| formula | symmetry | case | functional | result |
|---|---|---|---|---|
| Si1 Ti1 | #65 | Ta-on-Ti substitution (Ta_Ti), on 1 of 16 sublattice sites | r2SCAN | substitution energy E_sub 0.62 eV |
| Br1 Cl3 Cs2 Rb2 | #25 | neutral vacancy on the Cs sublattice (V_Cs) (site 2 of 2), +0.8% biaxial strain in the (100) plane ({110} in the parent tetragonal cell), 32-atom supercell | HSE06+D3(BJ) | calculated largest energy gap near the Fermi level 5.496 eV; calculated energy gap between occupied and unoccupied states 0.201 eV; total magnetization of the cell 1 Bohr magnetons; maximum local spin moment 0.113 Bohr magnetons |